Computed values

We ran DFT (r2SCAN) on Li incorporated on the Si sublattice (Li_{Si}) (site 2 of 2) in moganite (SiO2) (1 in 18) and found that its total magnetic moment per cell is 3 Bohr magnetons and its largest atomic spin magnetic moment is 0.682 Bohr magnetons.

We ran DFT-PBEsol on Ga incorporated on the Zn sublattice (Ga_{Zn}) in monoclinic ZnRb2AsH [No. 11] (1 in 6) and found that its total magnetic moment per cell is 1 Bohr magnetons and its largest atomic spin magnetic moment is 0.043 Bohr magnetons.

We ran vdW-DF-cx on a neutral B monovacancy (V_{B}) (site 1 of 5) in monoclinic Al3B5N5P3 [No. 8] (32-atom cell) (remark: doubtful: the cell, or its vacuum, may be too small for this result) and found that its total magnetic moment per cell is 0.499 Bohr magnetons and its largest atomic spin magnetic moment is 0.120 Bohr magnetons.

We ran DFT (r2SCAN) on Re incorporated on the Si sublattice (Re_{Si}) (site 1 of 5) in trigonal SiC [No. 156] (1 in 20) (remark: doubtful: the moment doesn't fit the electron count, so bands are partly filled on this k-mesh) and found that its total magnetic moment per cell is 1.101 Bohr magnetons and its largest atomic spin magnetic moment is 0.903 Bohr magnetons.